Calculated properties

Task: estimate the DFT (PBE) result for Sn2GeSi in C2/m, no. 12.
Answer: d_min(Sn–first shell) 2.641 Å and longest Sn–X distance (X = first-shell neighbor) 2.851 Å

Q: What does DFT (PBEsol) give for the Ag-Cu-Sn compound Ag5CuSn2 in Pm, no. 6?
A: The d_min(Sn–first shell) is 2.821 Å and the longest Sn–X distance (X = first-shell neighbor) is 3.018 Å.

Q: What does DFT (PBEsol) give for the Ag-Pd-Ni-Sn compound Ag4PdNiSn2 in Pm, no. 6?
A: The d_min(Sn–first shell) is 2.743 Å and the longest Sn–X distance (X = first-shell neighbor) is 3.044 Å.

Task: estimate the DFT (PBEsol) result for tin tungsten sulfide (SnWS5) in C2, no. 5.
Answer: d_min(Sn–first shell) 2.403 Å and longest Sn–X distance (X = first-shell neighbor) 2.437 Å

Q: What does DFT (PBEsol) give for SnGe4SSe4 in C2/m?
A: The d_min(Sn–first shell) is 2.878 Å and the longest Sn–X distance (X = first-shell neighbor) is 2.902 Å.

Task: estimate the DFT (PBEsol) result for Sn3GeO8 in C2/m, no. 12.
Answer: d_min(Sn–first shell) 2.027 Å and longest Sn–X distance (X = first-shell neighbor) 2.089 Å

Q: What does rev-vdW-DF2 give for Mg2CdSnO4 in Pm?
A: The d_min(Sn–first shell) is 2.206 Å and the longest Sn–X distance (X = first-shell neighbor) is 2.557 Å.

Task: estimate the rev-vdW-DF2 result for ZnSn2GeO4 in Cm, no. 8.
Answer: d_min(Sn–first shell) 2.108 Å and longest Sn–X distance (X = first-shell neighbor) 2.376 Å

Task: estimate the r2SCAN meta-GGA result for the Ag-Cu-Sn compound Ag2CuSn in P21/m, no. 11.
Answer: d_min(Sn–first shell) 2.700 Å and longest Sn–X distance (X = first-shell neighbor) 3.315 Å

Task: estimate the DFT (PBEsol) result for alpha-Sn2P2O7.
Answer: d_min(Sn–first shell) 2.121 Å and longest Sn–X distance (X = first-shell neighbor) 2.250 Å

Task: estimate the DFT (PBE) result for platinum cadmium tin antimonide (Pt3Cd3SnSb) in Pm, no. 6.
Answer: d_min(Sn–first shell) 2.630 Å and longest Sn–X distance (X = first-shell neighbor) 2.786 Å

Task: estimate the DFT (PBEsol) result for SnGe6Si in Cm, no. 8.
Answer: d_min(Sn–first shell) 2.542 Å and longest Sn–X distance (X = first-shell neighbor) 2.611 Å